Calculated properties

Compound	Space group	Theory	Result
intermetallic CaIn6Bi2	C2/m, No. 12	r2SCAN+rVV10	band centre from the Fermi level (filled shells, Bi 6p) -2.41 eV
HgIn6Te4	P-1	r2SCAN+rVV10	band centre from the Fermi level (filled shells, Te 5s) -11.42 eV; electrons per atom (filled shells, Te 5p) 4.3; band centre from the Fermi level (filled shells, Te 5p) -3.05 eV
Rh3InSnS2	R-3m	r²SCAN	band centre from the Fermi level (filled shells, Sn 5s) -7.95 eV; electrons per atom (filled shells, Sn 5p) 2.3; band centre from the Fermi level (filled shells, Sn 5p) -3.76 eV; electrons per atom (filled shells, S 3p) 4.3; band centre from the Fermi level (filled shells, S 3p) -4.79 eV
NiGe2P3	Imm2, No. 44	r²SCAN	band centre from the Fermi level (filled shells, P 3p) -4.25 eV
Y6PdP2Se3	C2/m, No. 12	r²SCAN	band centre from the Fermi level (filled shells, Se 4p) -4.64 eV
Sc2GaC	P63/mmc	r²SCAN	band centre from the Fermi level (filled shells, C 2p) -1.71 eV
MnUTe3 (manganese uranium telluride)	Cmcm, No. 63	r2SCAN+rVV10	band centre from the Fermi level (filled shells, Te 5s) -11.13 eV; electrons per atom (filled shells, Te 5p) 4.5; band centre from the Fermi level (filled shells, Te 5p) -2.77 eV
InTe3 (indium telluride)	Cmcm, No. 63	r2SCAN+rVV10	band centre from the Fermi level (filled shells, Te 5p) -3.12 eV
Sn5Se4S	I4/mmm	r2SCAN+rVV10	band centre from the Fermi level (filled shells, S 3p) -3.82 eV
CaLaNi2P2 (calcium lanthanum nickel phosphide)	P-3m1, No. 164	r²SCAN	band centre from the Fermi level (filled shells, P 3p) -3.39 eV
Y4Bi2PTe	P2/m	r2SCAN+rVV10	band centre from the Fermi level (filled shells, P 3p) -3.22 eV; electrons per atom (filled shells, Te 5s) 1.6; band centre from the Fermi level (filled shells, Te 5s) -12.78 eV; electrons per atom (filled shells, Te 5p) 4.5; band centre from the Fermi level (filled shells, Te 5p) -4.46 eV
LaNiRhAsP	P4/nmm, No. 129	r²SCAN	band centre from the Fermi level (filled shells, Rh 4d) -3.13 eV; electrons per atom (filled shells, As 4s) 1.6; band centre from the Fermi level (filled shells, As 4s) -11.56 eV; electrons per atom (filled shells, As 4p) 3.5; band centre from the Fermi level (filled shells, As 4p) -4.28 eV; electrons per atom (filled shells, P 3p) 3.5
La3TiAs5 (lanthanum titanium arsenide)	P63/mcm, No. 193	r²SCAN	band centre from the Fermi level (filled shells, As 4s) -10.43 eV; electrons per atom (filled shells, As 4p) 3.6; band centre from the Fermi level (filled shells, As 4p) -2.45 eV
Y5GeSe5	C2/m	r2SCAN+rVV10	band centre from the Fermi level (filled shells, Se 4p) -4.09 eV
LaZrFe2Ge2C	Cm, No. 8	r²SCAN	band centre from the Fermi level (filled shells, Fe 3d) -2.98 eV; electrons per atom (filled shells, Ge 4s) 1.4; band centre from the Fermi level (filled shells, Ge 4s) -9.10 eV; electrons per atom (filled shells, Ge 4p) 3.1; band centre from the Fermi level (filled shells, Ge 4p) -3.17 eV; electrons per atom (filled shells, C 2p) 3.4
In2BiSe (indium bismuth selenide)	I41/amd, No. 141	r2SCAN+rVV10	band centre from the Fermi level (filled shells, Bi 6p) -2.80 eV; electrons per atom (filled shells, Se 4p) 4.5; band centre from the Fermi level (filled shells, Se 4p) -3.34 eV
Hf4GaC2Sb	P-6m2	r²SCAN	band centre from the Fermi level (filled shells, C 2p) -3.73 eV; electrons per atom (filled shells, Sb 5s) 1.5; band centre from the Fermi level (filled shells, Sb 5s) -10.23 eV; electrons per atom (filled shells, Sb 5p) 3.4; band centre from the Fermi level (filled shells, Sb 5p) -3.94 eV
Tl2Mo9S11 (thallium molybdenum sulfide)	R-3, No. 148	r²SCAN	band centre from the Fermi level (filled shells, S 3p) -3.72 eV
LaAgBi2	P4/nmm	r2SCAN+rVV10	band centre from the Fermi level (filled shells, Bi 6s) -10.76 eV; electrons per atom (filled shells, Bi 6p) 3.5; band centre from the Fermi level (filled shells, Bi 6p) -2.32 eV
Y4CAsSe2	P2/m, No. 10	r²SCAN	band centre from the Fermi level (filled shells, As 4p) -3.15 eV; electrons per atom (filled shells, Se 4p) 4.7; band centre from the Fermi level (filled shells, Se 4p) -4.37 eV
GeV2S4	C2/m	r²SCAN	band centre from the Fermi level (filled shells, S 3p) -3.70 eV
La4SbAsS2	P2/m	r2SCAN+rVV10	band centre from the Fermi level (filled shells, S 3p) -4.44 eV
Sn5As4P	I4/mmm, No. 139	r²SCAN	band centre from the Fermi level (filled shells, As 4p) -3.30 eV; electrons per atom (filled shells, P 3p) 3.7; band centre from the Fermi level (filled shells, P 3p) -3.23 eV
Ba2ZrVS6 (barium zirconium vanadium sulfide)	Fm-3m, No. 225	r²SCAN	band centre from the Fermi level (filled shells, S 3p) -2.53 eV
La4CBiSb	Cmcm, No. 63	r2SCAN+rVV10	band centre from the Fermi level (filled shells, Sb 5p) -2.63 eV
Co2AuTa4Se12	C2/m	r2SCAN+rVV10	band centre from the Fermi level (filled shells, Se 4p) -3.89 eV
CrUSe3 (chromium uranium selenide)	Pnma, No. 62	r²SCAN	band centre from the Fermi level (filled shells, Se 4p) -3.45 eV
CsLuCuSe3 (cesium lutetium copper selenide)	P21/m, No. 11	r2SCAN+rVV10	band centre from the Fermi level (filled shells, Cu 3d) -2.43 eV; electrons per atom (filled shells, Se 4p) 4.8; band centre from the Fermi level (filled shells, Se 4p) -2.09 eV
GdB2C2	P4/mbm, No. 127	r²SCAN	band centre from the Fermi level (filled shells, C 2p) -5.42 eV
UTeS	Pnma	r²SCAN	band centre from the Fermi level (filled shells, Te 5p) -2.70 eV; electrons per atom (filled shells, S 3p) 4.4; band centre from the Fermi level (filled shells, S 3p) -3.60 eV
intermetallic SrIn8Bi6	R-3, No. 148	r2SCAN+rVV10	band centre from the Fermi level (filled shells, Bi 6p) -2.85 eV
Y3ScSn2C	Immm	r²SCAN	band centre from the Fermi level (filled shells, Sn 5p) -2.03 eV; electrons per atom (filled shells, C 2p) 3.4; band centre from the Fermi level (filled shells, C 2p) -2.54 eV